First-principles data

At the DFT-HSE06 level, the point defect Br_O in monoclinic Ga2O3 (charge +2, spin 1/2, on the O site with 3 Ga at a mean 1.91 Å, about C1 symmetry, nucleus: Ga with 4 O at 1.80 to 1.93 Å, 1.93 Å from the atom with the most spin) (remark: this charge is never the stable one) shows an e²qQ/h for ⁶⁹Ga of 31.2 MHz, an EFG asymmetry parameter η of 0.63, a local spin population from Voronoi analysis of -0.007 electrons, a PAW-sphere s spin population of the atom of -0.003 electrons and a p-orbital spin population in the atom's PAW sphere of -0.007 electrons.

According to PBEsol ΔSCF on r2SCAN+rVV10 geometries, an Al atom (bonded to 3 Cl, and to 3 W of the surface) of intact adsorbed AlCl3 on clean (110) surface of tungsten (θ = 0.88 nm⁻²) (remark: not checked against measurements; at best metastable, as a reacted form is lower) has a XPS chemical shift of Al 2p3/2 vs. Al bonded to 3 Cl in AlCl3(g) (adsorbate-free surface work function added) of -3.79 eV.

According to DFT-r2SCAN, a Zn atom (bonded to 4 O; 1.85 Å from the defect) at an O vacancy (charge +2; the missing O was bonded to 4 Zn; nearest metals Zn at 1.9 Å, Zn at 1.9 Å, Zn at 2.1 Å, Zn at 2.3 Å and Zn at 3.4 Å) in amorphous In-Zn oxide (In:Zn = 1:5) (remark: such values missed their lab check; a learned potential made the glass; includes a lasting rearrangement of the glass) has a QCC C_Q for Zn-67 of 16.3 MHz and an EFG asymmetry parameter η of 0.69.

According to binary-encounter-Bethe (BEB) theory on G0W0 levels//ωB97X-D3(BJ), gaseous InBr3(thf) (name: tribromo(tetrahydrofuran)indium) (remark: not checked against measurements) has an electron-impact total ionization cross section (TICS) at 100 eV of 27.6 Å², an electron-impact total ionization cross section (TICS) at 200 eV of 21.7 Å², an electron-impact total ionization cross section (TICS) at 500 eV of 12.7 Å² and an electron-impact total ionization cross section (TICS) at 1000 eV of 7.71 Å².

According to r2SCAN with semicore states, a Zn atom (bonded to 4 O at 1.91 to 1.97 Å) in amorphous 5:1:6 indium-gallium-zinc oxide (defect-free quenched configuration #5) (remark: such values missed their lab check; a learned potential made the glass) has a QCC C_Q for Zn-67 of 12.8 MHz.

At the DFT-r2SCAN level, an O atom (of a hydroxyl; neighbours Zn at 2.10 Å (which has 4 O), In at 2.17 Å (5 O), In at 2.65 Å (6 O); H at 0.974 Å; 0.97 Å from the defect) at interstitial H (charge +1; as a hydroxyl; nearest metals Ga at 2.4 Å, Zn at 2.5 Å, In at 2.6 Å, In at 3.1 Å and Zn at 3.1 Å) in a-InGaZnO4 obtained at a quenching rate of 3 K ps⁻¹ (remark: such values missed their lab check; a learned potential made the glass) shows a ¹⁷O QCC (C_Q) of -5.63 MHz and an EFG asymmetry parameter η of 0.40.

According to ωB97M-V/SMD//B3LYP-D4, the fourth transition state in the aqueous cleavage of the Si-N bond of SiF3-NHCH3 (a cluster model of SiCN) by HF (3 further explicit waters, etchant at 1 mol/L, associative path; at this point: Si-N breaks and 3 H transfers) has a Wiberg bond order (WBO) of the silicon–nitrogen bond to the leaving group of 0.10, an intrinsic atomic orbital partial charge on the central silicon atom of 2.03 e and a leaving-nitrogen IAO charge of -0.68 e.

According to r2SCAN with half a core hole, an O atom (neighbours Zn at 1.86 Å (which has 4 O), Zn at 1.90 Å (4 O), In at 2.09 Å (5 O)) in amorphous In-Ga-Zn oxide (In:Ga:Zn = 2:1:3) (defect-free, quenched sample 3, 1 eV broadening, energy scale calibrated to ZnO's measured peak) (remark: such values missed their lab check; a learned potential made the glass) has a rising-edge energy at 0.25 Mb in the O K-edge absorption spectrum of 531.54 eV, a centroid energy of the O K-edge absorption spectrum between 528 and 548 eV of 538.57 eV, an O K-edge XAS peak position (1st of 2 peaks) of 534.8 eV and a photon energy of O K-edge absorption peak 2 of 2 of 543.8 eV.

At the TASK level, interstitial O near the SiO2/Si(111) interface (bonded to 2 Si (charge 0) or 2 Si (charge -2), 0.7 Å into Si from interface 2) (remark: one site in one model; one charge is only metastable; its rebonding leaves an atom further out short of a bond; the defect moves or rebonds away from this site; its depth differs with its charge; the same calculation in HSE06 missed its lab check) shows an ε(0/-1) − E_VBM, Si of 3.22 eV and an ε(0/-2) − E_VBM, Si of 2.23 eV.

According to DFT-PBEsol, the band of the O-H stretch of OH bonded to Si (one mode per cell) at the reacting site before the step Ta-O-H* + HfCl4 → Ta-O-HfCl3* + HCl (earlier: TaCl5 binds at O-H and loses Cl as HCl, then H2O replaces the grafted group's Cl with OH, releasing HCl (four times)) on α-cristobalite SiO2(101) with 4.9 single silanols per nm² (1.6 nm² cell) (remark: not checked against measurements) has an infrared intensity per cell for polarization perpendicular to the surface of 2.1 km/mol.

At the r2SCAN ΔSCF on r2SCAN+rVV10 geometries level, a surface Ga atom (bonded to 3 N, and to F of the adsorbate; 0.1 Å below the adsorbate-free surface's top heavy atom; Ga-N 1.83 to 1.93 Å, Ga-adsorbate F 2.04 Å) beside intact adsorbed SiF4 on bare GaN(10-10) (coverage 1.01 per nm²) (remark: its lab check passed, but had no case like this; partly dissociated, with a bond stretched by over 18%) shows a ΔBE(Ga 2p3/2) vs. the substrate peak of 0.59 eV, a ΔBE_initial(Ga 2p3/2) vs. substrate peak of 0.29 eV and a final-state relaxation term in BE(Ga 2p3/2) − BE(substrate Ga 2p3/2) of 0.30 eV.

According to LAK on r2SCAN geometries, bulk AlP (F-43m) in which 3.12% of the phosphorus sites are occupied by tellurium (impurity density 7.6×10²⁰ cm⁻³) (periodic dopants in the neutral charge state, lattice vectors of the r2SCAN-relaxed undoped host, spin-orbit effects omitted) (remark: not checked against measurements) has an rms electron–impurity matrix element times supercell volume at momentum transfer 1.15 Å⁻¹, 0.00 eV from the band edge of 91 eV Å³.

According to rev-vdW-DF2, a single Sn adatom on the bare W termination of WC(0001) (remark: the same calculation in r2SCAN+rVV10 missed its lab check on barriers) has a lowest hopping diffusion barrier of 0.260 eV.

At the RPBE//rev-vdW-DF2 level, CH3OH on PF3-precovered Mo(110) (3.6 PF3/nm²) (1.12 nm² surface supercell) (remark: the same calculation in rev-vdW-DF2 missed its lab check on clean surfaces) shows an adsorbate binding energy (negative = attractive) of -0.43 eV and a change in adsorbate binding energy from the clean surface (positive = weakened, negative = strengthened) of -0.16 eV.

At the PBEsol on HSE06 geometries level, the Ge_Al–La_Al complex in α-Al2O3 (charge +2, spin 1/2, about C1 symmetry, nucleus: O with 4 Al at 1.88 to 2.24 Å and 1 O at 2.09 Å, with the most spin) shows an isotropic ¹⁷O hyperfine constant A_iso of -33.0 MHz, an electron–nuclear dipolar coupling constant T for ¹⁷O (A∥ = A_iso + 2T) of -65.6 MHz, a ¹⁷O quadrupolar coupling constant C_Q of -5.73 MHz and a local spin population from Voronoi analysis of 0.407 electrons.

According to DFT-r2SCAN, Si on Ge's site next to interstitial Li in diamond-cubic Ge [Fd-3m] (at the measured lattice, charge +1, C2v symmetry, local vibrational mode: the 5th highest of 6, shared by the defect's Si and Li) has a harmonic vibrational frequency of 358 cm^-1, a vibrational frequency in the harmonic approximation with lithium-6 rather than lithium-7 in the defect centre of 366 cm^-1 and a wavenumber ν̃ in the harmonic approximation (Si-30 replacing Si-28 on the defect's Si site) of 353 cm^-1.

At the r2SCAN+rVV10 level, polar orthorhombic (Pca21) HfO2 with Ag on 6.25% of the cation sites and compensating vacancies on 4.69% of the O sites (stress-free, one quasi-random Hf30Ag2O61 cell, single domain, axis 1 the long one and 3 along the polarization as counted from fluorite) shows a frozen-ion piezoelectric constant e33 of 0.51 C m⁻², an e33, ionic part of -1.33 C m⁻² and an elastic constant C33 without internal-strain relaxation of 439 GPa.

At the DFT-r2SCAN level, an O atom (bonded to 3 Ga; 2.57 Å from the defect) at an O vacancy holding one H (charge +1; as H on metal; the missing O was bonded to 2 Ga and 1 Zn; nearest metals Ga at 1.7 Å, Ga at 1.7 Å, Zn at 2.6 Å, Ga at 3.5 Å and Zn at 3.5 Å) in amorphous 2:3:1 indium-gallium-zinc oxide (remark: not checked against measurements; a learned potential made the glass; includes a lasting rearrangement of the glass; without the cell's charged background, about 0.2 eV higher per unit of positive charge; with the core hole its sign may differ) shows an O 1s BE shift (initial state only) vs. mean O BE of the defect-free film of 0.16 eV and an initial-state chemical shift of the O 1s XPS binding energy from the same atom's defect-free value of -0.14 eV.

At the DFT-r2SCAN level, a Ga atom (bonded to 4 O; 3.20 Å from the defect) at an O vacancy holding two H (charge 0; as two H on metals; the missing O was bonded to 2 Ga and 2 Zn; nearest metals Zn at 1.7 Å, Ga at 2.0 Å, Ga at 2.2 Å, Zn at 2.4 Å and Zn at 3.5 Å) in amorphous ternary oxide containing gallium and zinc in a mole ratio of 2 to 1 (remark: such values missed their lab check; a learned potential made the glass) shows a gallium-71 quadrupolar coupling C_Q of 16.4 MHz and an EFG asymmetry parameter η of 0.49.

At the r2SCAN on r2SCAN+rVV10 geometries level, a Cl atom (in AlCl2; bonded to Al, and to Zn of the surface) of reacted AlCl3 (split into AlCl2 (on O and Zn) and Cl (on Zn)) on hydroxylated (0001) surface of wurtzite ZnO with 5.6 bridging OH groups per nm² (θ = 0.92 nm⁻²) (remark: the slab has an unscreened polarization field; other products may be lower) shows a Bader atomic charge q(Cl) in the electronic ground state of -0.76 e, a Bader charge of Cl with the core hole (hole charge included) of -0.01 e and a screening electrons gained by the adsorbate with the core hole (Bader count, which overstates charge transfer) of 0.20.

According to DFT-r2SCAN, the point defect Cu_Ga in GaSb (charge state -2) has an off-centre shift of copper relative to the lattice site of 0.00 angstrom.

According to LAK ΔSCF on r2SCAN geometries, an O atom (of a hydroxyl; neighbours In at 2.21 Å (which has 5 O), In at 2.24 Å (6 O), In at 2.25 Å (6 O); H at 0.970 Å; 0.97 Å from the defect) at an O vacancy holding two H (charge +2; as one H on metal and a hydroxyl; the missing O was bonded to 3 In and 1 Ga; nearest metals In at 2.1 Å, Ga at 2.2 Å, In at 2.2 Å, In at 2.5 Å and In at 3.4 Å) in amorphous ternary oxide containing indium and gallium in a mole ratio of 3 to 1 (remark: a learned potential made the glass; without the cell's charged background, about 0.2 eV higher per unit of positive charge) has an O 1s core-level shift (CLS) from the mean O binding energy in the pristine film of 2.34 eV.

At the r2SCAN+rVV10 level, the etch step (*Si)Ge(OH)3 + H2O(g) + H2O(g) → *SiH + Ge(OH)4(g) + H2O(g) (H2O breaking the last Ge-Si back bond, with a second H2O as the proton's relay; once the site has reacted with 2 H2O) on (100)-oriented Si0.5Ge0.5 with a 2×1 surface whose dimer atoms each carry one H (Ge site, reactant r(Ge-O) = 1.78, 1.79, 1.80 Å and r(Ge-Si) = 2.40 Å, rupture of the 2.40 Å bond, A_cell = 1.22 nm²) (remark: this method missed its lab check on barriers; one random arrangement of the alloy; the relay never takes the proton) shows an energy barrier from the adsorbed reactants to the transition state of 2.01 eV and a transition-state energy relative to the separated reactants of 1.00 eV.

According to HSE06-D3(BJ)//r2SCAN+rVV10, the etch step (*C)3Si• + CH3F(g) → (*C)3SiF + CH3(g) (the dangling bond taking F from CH3F) on hydrogen-terminated 4H-SiC(0001) with one Si-H bond per top-layer Si atom (0.98 nm² supercell) (remark: on the hexagonally stacked one of this polytype's two terraces) has a calculated thin-slab energy gap before the reaction step, taking surface states into account of 2.21 eV, a slab HOMO energy vs. vacuum before the reaction step of -5.63 eV, a LUMO level of the slab before the etch step (E_vac = 0) of -3.42 eV, a calculated HOMO–LUMO gap of the thin slab at the transition state, including surface states of 0.99 eV, a calculated electronic gap of the thin product slab (surface states included, no gas-phase products present) of 3.42 eV and a highest occupied orbital energy ε_HOMO of the slab relative to E_vac (post-step, any volatile product removed) of -6.71 eV.